Q: What does HSE06 hybrid DFT give for Al23KO34 (Amm2)?
A: The computed least direct gap is 3.41 eV, the density is 3.24 g/cm³ and the energy above competing phases is 56 meV/atom.

Q: What does r2SCAN meta-GGA give for NbO5Sc2 (P-1) (remark: the magnetic order is undecided)?
A: The magnetic moment is 0.0 μB/atom.

Task: estimate the r2SCAN meta-GGA result for GeSr2Zn (P2_1/m).
Answer: computed least direct gap 0.19 eV

Task: estimate the r2SCAN+U result for FeLi4O11Rh5 (P6_3/mmc).
Answer: bulk modulus 146 GPa

Q: What does r2SCAN meta-GGA give for B2Be3Si (Pnma)?
A: The density is 2.46 g/cm³, the energy above competing phases is 29 meV/atom and the cohesive energy is 4.77 eV/atom.

Task: estimate the r2SCAN+U result for AlBMnO5 (P-1).
Answer: computed least direct gap 1.15 eV

Q: What does r2SCAN meta-GGA give for gamma-MoC (P-6m2)?
A: The formation energy is -0.2 eV/atom.
Experiment gives it a formation enthalpy of -8.4 kJ/mol, or -0.0435 eV/atom (simple hexagonal, 298 K).

Q: What does r2SCAN meta-GGA give for AlFeTi (Pnma)?
A: The magnetic moment is 0.7 μB/atom.

Q: What does r2SCAN meta-GGA give for Ge3Sr2 (P-1)?
A: The density is 4.60 g/cm³, the cohesive energy is 3.65 eV/atom and the states at Fermi level is 0.328 per eV per atom.

Task: estimate the r2SCAN meta-GGA result for Al5Fe4 (P4/m).
Answer: bulk modulus 109 GPa

Q: What does r2SCAN meta-GGA give for the (105) surface of Cr2Mn3H5 (I4/mmm)?
A: The work function is 4.5 eV.

Task: estimate the r2SCAN meta-GGA result for BaO18Ru3SbSr5Ti (R3).
Answer: largest atomic moment 1.45 μB, magnetisation 0.00 T and lead of parallel spins over the best other order -44 meV per magnetic atom